DFT results

Formula & Symmetry & System & Method & Formation energy [eV] \\
\hline
MgIn₂GeN₄ & I-42m & neutral Ge-site vacancy, Ge-rich & r2SCAN & 5.9 \\
LaCdO (lanthanum cadmium oxide) & P4/nmm & neutral O-site vacancy, O-rich & r2SCAN & 6.4 \\
PdV₂O₆ (palladium vanadium oxide) & C2/c & neutral O-site vacancy, O-rich & r2SCANh & 3.5 \\
trirutile iron tellurate & - & neutral O-site vacancy, O-rich & r2SCAN & 2.5 \\
BaAg2Sn2 & I4/mmm & neutral Ba vacancy, Ba-rich & r2SCAN & 4.0 \\
silicon monotelluride & Cmc2₁ & neutral Te-site vacancy, Te-rich & r2SCAN & 1.7 \\
Sn₃S₄ (tin sulfide) & C2/m & neutral S-site vacancy, S-rich & HSE06+D3 & 1.5 \\
La3Pd4Al4 & Immm & neutral Pd vacancy, Pd-rich & r2SCAN & 2.1 \\
NaInSi₂O₆ & C2/c & neutral O-site vacancy, O-rich & r2SCAN & 5.2 \\
Sc₅Sb₄Te & Immm & neutral Te-site vacancy, Te-rich & r2SCAN+rVV10 & 4.0 \\
Ag2HgSnTe2S2 & C2 & neutral Ag vacancy, Ag-rich & r2SCAN+rVV10 & 0.5 \\
Pt₃Ge₄IrSe₄ & P1 & neutral Se-site vacancy, Se-rich & r2SCAN+rVV10 & 1.9 \\
Cd₃UO₆ (cadmium uranium oxide) & P2₁/c & neutral O-site vacancy, O-rich & r2SCAN & 3.6 \\
Cu₂CdSiS₄ & Pmn2₁ & neutral S-site vacancy, S-rich & HSE06 & 2.8 \\
AgCuHgSiSe4 & I-4 & neutral Cu vacancy, Cu-rich & r2SCAN & 0.2 \\
CuIn3Sb2Te2 & P-4m2 & neutral Te vacancy, Te-rich & r2SCAN+rVV10 & 2.5 \\
WTc2Ru5 & Amm2 & neutral W vacancy, W-rich & r2SCAN & 3.3 \\
AgCuSe₂ (silver copper selenide) & C2/m & neutral Ag-site vacancy, Ag-rich & r2SCAN & 0.8 \\
Mg₃HgS₄ (magnesium mercury sulfide) & I-42m & neutral S-site vacancy, S-rich & HSE06 & 3.0 \\
Ti₂V₂C₃ (titanium vanadium carbide) & R-3m & neutral C-site vacancy, C-rich & r2SCAN & 1.7 \\
intermetallic AcPt₂Al & Pnma & neutral Pt-site vacancy, Pt-rich & r2SCAN & 2.1 \\
ScPt₅Si (scandium platinum silicide) & P4/mmm & neutral Si-site vacancy, Si-rich & r2SCAN & 4.5 \\